Q: What does DFT-r2SCAN give for tantalum substituted for aluminum at the (101)[010] symmetrical tilt grain boundary in theta-CuAl2 (on an Al site at a distance of 1.6 Å from the grain boundary plane, 1 solute atom per 0.92 nm² of boundary) (remark: not checked against measurements; a lower structure of the clean boundary exists)?
A: The impurity segregation energy with respect to a substitutional lattice site in bulk CuAl2 (negative if bound) is -0.14 eV.